Calculated properties

When a primary knock-on oxygen atom in Al2O3 (corundum structure, PKA coordinated by 4 Al, 190-atom supercell, T = 0 K, recoil toward a neighbor about 3° off that bond axis, 3° from the direction to a bonded neighbor, 120° from the c axis, impact parameter 0.1 Å with the Al atom 1.9 Å ahead) is calculated with r²SCAN molecular dynamics (remark: not checked against measurements), the stored energy E_stored of the relaxed displacement damage from a primary knock-on atom of 42.8 eV is 6.00 eV.
When a Ga atom (bonded to 4 O; 3.76 Å from the defect) at an O vacancy holding one H (charge +1; as H on metal; the missing O was bonded to 4 Ga; nearest metals Ga at 1.8 Å, Ga at 2.1 Å, Ga at 2.2 Å, Ga at 2.3 Å and Ga at 3.4 Å) in Ga2O3 in the amorphous state is calculated with HSE06 on r²SCAN geometries (remark: such values missed their lab check; a learned potential made the glass), the ⁷¹Ga quadrupolar coupling constant C_Q is 24.1 MHz.
We ran B2GP-PLYP-D3(BJ)//ωB97X-D3(BJ) on the DEA reaction of an isolated Co(OH) molecule yielding Co⁻ and neutral OH (remark: not checked against measurements) and found that its reaction threshold energy from thermochemistry at 0 K is 2.28 eV.
When an In atom (with a share of the trapped electrons; neighbours O at 2.10, 2.12, 2.18 and 2.30 Å; nearest metal In at 2.87 Å; 5.38 Å from the defect) at interstitial H (charge -1; as a hydroxyl; nearest metals In at 2.6 Å, In at 2.7 Å, In at 3.0 Å, In at 3.1 Å and In at 3.2 Å) in In2O3 in the amorphous state is calculated with r²SCAN ΔSCF (remark: not checked against measurements; a learned potential made the glass; it may ionize in a larger cell; metals trap two of the electrons, and in HSE06 such forms are almost never as stable as charge +1; includes a lasting rearrangement of the glass; without the cell's charged background, about 0.2 eV higher per unit of positive charge), the In 3d chemical shift in binding energy, referenced to the average of all In sites in the defect-free film is -0.36 eV.
We ran scalar-relativistic r²SCAN on a neutral Be atom interacting with a neutral Pd atom in vacuum (palladium projectile, beryllium target at rest, energies in the laboratory system, classical scattering by the repulsive branch of the lowest state identified) (remark: not checked against measurements) and found that its nuclear stopping cross-section εn at an incident energy of 1281 eV is 404 eV Å², its nuclear stopping cross-section εn at an incident energy of 3843 eV is 676 eV Å², its nuclear stopping cross-section εn at an incident energy of 12808 eV is 1000 eV Å² and its nuclear stopping cross-section εn at an incident energy of 38425 eV is 1270 eV Å².
We ran DFT (r2SCAN) on Zr_{Al} in Al3Zr in I4/mmm (D0_23 structure, Wyckoff multiplicity 4, site symmetry 4mm) and found that its defect relaxation volume (128-site supercell) is 10.4 Å3 and its QTAIM charge of the Zr antisite atom is 0.64 e.
When interstitial H in amorphous In-Ga-Zn oxide (In:Ga:Zn = 4:1:1) (Fermi level at the conduction band minimum, against ½H2) is calculated with hybrid DFT (HSE06) (remark: a learned potential made the glass; not checked against measurements), the spread (σ) between samples of the formation energy at the lowest-energy site, charge state +1 is 0.24 eV and the standard deviation among samples of the energy of formation at the energetically most favourable site for charge -1, considering only hydridic H at charge -1 is 0.18 eV.
We ran CCSD(T)//ωB97X-D3(BJ) on the gas-phase ion-pair formation e⁻ + LuOF → LuF⁺ + O⁻ + e⁻ (remark: not checked against measurements) and found that its reaction threshold energy from thermochemistry at 0 K is 10.75 eV.